DFT results

Calculations on an In atom (bonded to 5 O; to 6 O without the defect; 2.28 Å from the defect) at an O vacancy (charge 0; the missing O was bonded to 4 In; nearest metals In at 1.8 Å, In at 2.1 Å, In at 2.3 Å, In at 2.7 Å and Ga at 3.7 Å) in amorphous In-Ga oxide (In:Ga = 2:1) with r²SCAN (remark: not checked against measurements; a learned potential made the glass; with the core hole its sign may differ) yield an In 1s XPS binding energy shift (initial-state approximation) referenced to the mean of all In sites in the defect-free film of 0.28 eV and a change in the atom's initial-state In 1s binding energy on introducing the defect of 0.20 eV.

With r²SCAN, we obtain for an In atom (bonded to 6 O; 3.24 Å from the defect) at interstitial H (charge -1; as a hydroxyl; nearest metals Ga at 2.4 Å, In at 2.5 Å, In at 2.6 Å, Ga at 3.1 Å and In at 3.2 Å) in amorphous In-Ga-O with In:Ga = 1:1 (remark: not checked against measurements; a learned potential made the glass; metals trap two of the electrons, and in HSE06 such forms are almost never as stable as charge +1; includes a lasting rearrangement of the glass; without the cell's charged background, about 0.2 eV higher per unit of positive charge; with the core hole its sign may differ) an In 1s XPS binding energy shift (initial-state approximation) referenced to the mean of all In sites in the defect-free film of 0.19 eV and a change in the atom's initial-state In 1s binding energy on introducing the defect of 0.04 eV.